Computed values

amorphous In-Ga-Zn-O (In:Ga:Zn = 1:3:6), Zn atom (neighbours O at 1.88, 1.93 and 2.00 Å; nearest metal Zn at 2.63 Å; 1.56 Å from the defect) at an O vacancy with one H 4.0 Å away (charge 0; as H on metal; the missing O was bonded to 1 Ga and 3 Zn; the metals nearest to the vacant site are Zn at 1.6 Å, Zn at 1.7 Å, Zn at 1.8 Å, Zn at 3.5 Å and Zn at 3.5 Å) | HSE06 on r2SCAN geometries (remark: not checked against measurements; a learned potential made the glass; the isotropic part lacks core polarization; this form is never the stable one in HSE06) | isotropic ⁶⁷Zn hyperfine coupling: 65.2 MHz | principal ⁶⁷Zn hyperfine value (smallest in size): 52.6 MHz | principal ⁶⁷Zn hyperfine value (middle in size): 60.6 MHz | principal ⁶⁷Zn hyperfine value (largest in size): 82.3 MHz